Computed values

clean Ru(0001) compared with amorphous SiO2 with an OH density of 4.1 nm⁻², initial uptake of tricarbonyl(trimethylenemethane)ruthenium after the inhibitor butanal (100 Pa; a layer with a one-molecule gap in each cell wherever it stays), precursor supplied at 10 Pa | transition-state theory on rev-vdW-DF2//r2SCAN+rVV10 (no better than guessing on published processes) (remark: this method missed its lab check on sticking probabilities; first steps on ideal surfaces, not a film's selectivity; one patch of a glass that a learned potential made; the limits are for a further step that takes 1 s or no time; the reference surface relaxed to a lower form; the slab has a lower form; this approach missed its lab check on selectivity; uptake on Ru(0001) is rough) | lower limit of log_10[R_uptake(Ru(0001))/R_uptake(SiO2)] at 250 °C 3.8 | lower limit of log_10[R_uptake(Ru(0001))/R_uptake(SiO2)] at 350 °C 3.5 | maximum log10 ratio of uptake rates, Ru(0001) over SiO2, at 250 °C (upper bound) 6.1 | maximum log10 ratio of uptake rates, Ru(0001) over SiO2, at 350 °C (upper bound) 7.5